DFT results

- RbPbPS$_4$ (P2$_1$2$_1$2$_1$): r²SCAN+rVV10 heat of formation -0.8 eV atom⁻¹
- AgSe2Cl (P21/c): r²SCAN+rVV10 heat of formation -0.3 eV atom⁻¹
- CaFe5O7 (P21/m): r²SCAN+U heat of formation -1.8 eV atom⁻¹
- La$_4$IrGe$_2$ (C2/m): r2SCAN heat of formation -0.8 eV atom⁻¹
- CsIrPbH$_6$ (P3m1): r2SCAN heat of formation -0.2 eV atom⁻¹
- cobalt(III) selenide (R-3c): r2SCAN heat of formation -0.3 eV atom⁻¹
- Sr$_2$B$_5$O$_9$(OH)·H$_2$O (P1): r2SCAN heat of formation -2.5 eV atom⁻¹
- Ti$_3$Ta$_4$W$_2$ (P-1): r2SCAN heat of formation 0.0 eV atom⁻¹